{"compound": "Ra3Mn2O8", "space_group": "R-3m", "method": "r2SCAN+U", "energy above the convex hull [meV atom⁻¹]": 1, "crystal density [g/cm³]": 7.02, "formation energy E_f calculated with spin–orbit coupling (SOC) [eV atom⁻¹]": -2.387}
{"compound": "intermetallic MgZn₂Ga₂", "space_group": "I4/mmm, #139", "method": "r2SCAN meta-GGA", "electric field gradient (EFG) V_zz at magnesium nuclei [×10²¹ V/m²]": 0.48, "EFG asymmetry parameter η at the Mg site": 0.00, "Mg NQCC (absolute value) [MHz]": 2.31, "Mg NQR frequency ν_NQR (highest line) [MHz]": 0.693, "electric field gradient (EFG) V_zz at zinc nuclei [×10²¹ V/m²]": -1.18, "EFG asymmetry parameter η at the Zn site": 0.00}
{"compound": "intermetallic Pt₄AgZn₅", "space_group": "P4/mmm, #123", "method": "r2SCAN meta-GGA", "calculated band gap including spin-orbit coupling [eV]": 0.00}
{"compound": "C16H21NO2", "space_group": "P21", "method": "r2SCAN+rVV10", "energy above the convex hull [meV atom⁻¹]": 131, "cohesive energy E_c [eV atom⁻¹]": 4.75, "crystal density [g/cm³]": 1.29}
{"compound": "intermetallic NiPd₄Au", "space_group": "Pmmm, #47", "method": "r2SCAN meta-GGA", "D(E_F) [per eV per atom]": 0.90}
{"compound": "intermetallic Zr₂RhAu₆", "space_group": "C2/m, #12", "method": "r2SCAN meta-GGA", "electric field gradient (EFG) V_zz at zirconium nuclei [×10²¹ V/m²]": -1.88, "EFG asymmetry parameter η at the Zr site": 0.03, "Zr NQCC (absolute value) [MHz]": 8.00, "Zr NQR frequency ν_NQR (highest line) [MHz]": 2.40, "electric field gradient (EFG) V_zz at rhodium nuclei [×10²¹ V/m²]": -11.7, "EFG asymmetry parameter η at the Rh site": 0.48}
{"compound": "FeGaAl", "space_group": "Pmmm", "method": "r2SCAN meta-GGA", "mean imaginary part of the interband dielectric function from 800 to 2500 nm": 29}
{"compound": "strontium metaniobate (SrNb₂O₆)", "space_group": "C2/m, #12", "method": "r2SCAN shifted to the HSE06 gap", "absorption threshold for vertical transitions at α = 1 μm⁻¹ [eV]": 5.60, "calculated E_onset − E_g [eV]": 0.40, "absorption threshold for vertical transitions at α = 10 μm⁻¹ [eV]": 5.95, "optical absorption coefficient for vertical transitions at a wavelength of 589 nm [per μm]": 0.00, "limiting efficiency of a 0.5-micrometre-thick solar cell based on the direct absorption spectrum [%]": 0.0}
{"compound": "intermetallic La₃AuGa₂", "space_group": "P4/mmm, #123", "method": "r2SCAN meta-GGA", "electronic density of states N(E_F) with SO coupling [per eV per atom]": 0.95}
{"compound": "yttrium indium chloride YIn₄Cl₇", "space_group": "C2/m, #12", "method": "r2SCAN+rVV10", "mean Bader basin volume V_Bader of Y [Å³]": 13.7, "mean Bader basin volume V_Bader of In [Å³]": 30.3, "mean Bader basin volume V_Bader of Cl [Å³]": 31.2}
{"compound": "Y₂NS", "space_group": "P6₃/mmc, #194", "method": "r2SCAN meta-GGA", "cell volume per atom [Å^3/atom]": 17.9}
{"compound": "intermetallic Y₂IrAgGa₄", "space_group": "Amm2, #38", "method": "r2SCAN meta-GGA", "ΔE_f [eV atom⁻¹]": -0.67}
{"compound": "intermetallic Mg₃CuZn₂", "space_group": "Cmmm, #65", "method": "r2SCAN meta-GGA", "interband ε_2 at 0.5 eV": 49, "interband ε_2 at 0.75 eV": 41, "interband ε_2 at 1 eV": 50, "interband ε_2 at 1.25 eV": 65, "interband ε_2 at 1.5 eV": 33, "interband ε_2 at 2 eV": 12}
{"compound": "La2Ni4GaGe3", "space_group": "P-4m2", "method": "r2SCAN meta-GGA", "width of the hyperbolic frequency range [eV]": 0.00, "mean imaginary part of the interband dielectric function from 800 to 2500 nm": 30}
{"compound": "intermetallic MgTaCoRu", "space_group": "F4̄3m, #216", "method": "r2SCAN meta-GGA", "L* (CIELAB colour)": 77, "CIELAB red-green coordinate a*": 2, "CIELAB yellow-blue coordinate b*": 2, "metric chroma C*_ab": 3}
{"compound": "barium strontium bismuth oxide Ba₂Sr₄Bi₃O₂", "space_group": "I4/mmm, #139", "method": "r2SCAN+rVV10", "L* (CIELAB colour)": 55, "CIELAB red-green coordinate a*": -3, "CIELAB yellow-blue coordinate b*": -11, "metric chroma C*_ab": 11}